* NiFe2B2 (Immm, #71): MACE-MPA-0 (machine-learned potential) alloy formation enthalpy from the Immm parent compounds Fe3B2 and Ni3B2 -13.02 meV per atom
* Ni5FeB4 (C2/m, #12): MACE-MPA-0 (machine-learned potential) (remark: doubtful: the cell and its end members may not have kept one structure) alloy formation enthalpy from the Immm parent compounds Fe3B2 and Ni3B2 60.12 meV per atom